In3Al3As5P (space group Cm) was studied in r2SCAN, where its ρ equals 4.596 g/cm^3, its average nearest-neighbor distance equals 2.478 Å, its unit-cell edge length a equals 21.48 Å, its cell length b equals 4.120 Å, its length of lattice vector c equals 6.784 Å and its conventional-cell β equals 90.03 deg.

Li2NbBiO6 (space group R3) was studied in PBEsol, where its calculated widest gap in the density of states around EF equals 2.093 eV and its calculated energy separation between the highest filled and lowest empty states equals 1.551 eV.

Within PBE, Cd incorporated on the Ga sublattice (Cd_Ga) in InGaZnO4 (space group R3m) (1 out of 4) (remark: doubtful) is found to have a total spin magnetic moment of the cell of 0.972 μ_B.

Within PBEsol+D3(BJ), La2Mg5Cd3 (space group C222) is found to have a mean density of states in a window of roughly ±0.4 eV centred on EF of 0.724 states/eV per atom.